{"compound": "a-InGaZnO (In:Ga:Zn = 1:4:1)", "system": "O atom (bonded to 2 Ga and 1 Zn; 2.83 Å from the defect) at an O vacancy holding one H (charge +1; as H on metal; the missing O was bonded to 1 In and 2 Ga; nearest metals Ga at 1.9 Å, In at 2.5 Å, Ga at 2.9 Å, Ga at 2.9 Å and Ga at 3.3 Å)", "method": "r2SCAN", "remark": "such values missed their lab check; a learned potential made the glass; the sign means little, as η is near 1", "quadrupole coupling C_Q of ¹⁷O [MHz]": 4.88, "field-gradient asymmetry η": 0.99}
{"compound": "monoclinic HfO2, space group P21/c, doped with barium (3.12% of cation sites) and containing 1.56% compensating oxygen vacancies", "system": "+2% biaxial strain relative to the polar phase's (001) plane, lowest-energy orientation for this phase, one Hf31BaO63 SQS cell", "method": "r2SCAN+rVV10", "remark": "not checked against measurements", "mean static permittivity (at fixed strain)": 17.5, "static permittivity normal to the film (at fixed strain, with its long axis in the film's plane and its twofold axis in the film's plane)": 19.6, "mean optical permittivity": 4.54, "lowest principal static permittivity (at fixed strain)": 14.8, "middle principal static permittivity (at fixed strain)": 18.0, "highest principal static permittivity (at fixed strain)": 19.7}